Calculated properties

| Formula | Space group | Functional | Result |
|---|---|---|---|
| monoclinic BaNi₂Al₂ | C2/m | r2SCAN | volume 21.6 Å³ per atom |
| HfCo2In | Fm-3m | r2SCAN | formation energy -0.27 eV per atom |